DFT results

- single Re adatom on α-cristobalite SiO2(101) with 4.9 single silanols per nm², unreacted adsorbed state: rev-vdW-DF2 (remark: the same calculation in r2SCAN+rVV10 missed its lab check; rests on an intact structure that is metastable against reacting with the surface) E_bind vs. free atom (> 0 if bound) 0.26 eV
- single Rh adatom on hydroxylated monoclinic HfO2(-111), with 2.3 terminal OH and 2.3 bridging OH per nm², unreacted adsorbed state: HSE06+D3(BJ)//r²SCAN+rVV10 (remark: the same calculation in r2SCAN+rVV10 missed its lab check; may include a change of the surface itself) E_bind vs. free atom (> 0 if bound) 2.54 eV
- isolated Nb adatom on clean β-Si3N4(0001), unreacted adsorbed state: rev-vdW-DF2 (remark: the same calculation in r2SCAN+rVV10 missed its lab check; rests on an intact structure that is metastable against reacting with the surface; the program warned about an electronic state; the surface is metastable, as it has a lower form) E_bind vs. free atom (> 0 if bound) 7.42 eV
- single bismuth atom on the ruthenium (0001) surface covered by a full monolayer of hydrogen at fcc hollow sites, unreacted adsorbed state: RPBE (remark: the same calculation in r2SCAN+rVV10 missed its lab check; includes the adatoms' reaction with the surface's H) E_bind vs. free atom (> 0 if bound) 2.27 eV